Compound	Symmetry	Functional	Electron phonon coupling lambda	Three lowest branches share of lambda [%]	Superconducting temperature [K]	Superconducting temperature anisotropic [K]	Superconducting temperature by McMillan's formula [K]	Superconducting temperature by Allen and Dynes formula [K]
intermetallic TaRu$_{3}$	#187	r2SCAN	1.15	59	8.3	8.6	8.4	9.1